Computed values

At the r2SCAN level, Sc2Rh2In (P4/mbm) shows a volumetric mass density of 7.51 g cm⁻³, a signed distance to the hull of all other phases (positive above) of 107 meV atom⁻¹, a cohesion energy of 5.09 eV atom⁻¹ and an electronic density of states at the Fermi level N(E_F) of 0.70 per eV per atom.
At the HSE06 level, silver chloride (AgCl) (R3m, no. 160) shows a theoretical electronic band gap of 1.31 eV. Experiment gives AgCl (phase not stated) a band gap of 3.2 eV (50 K).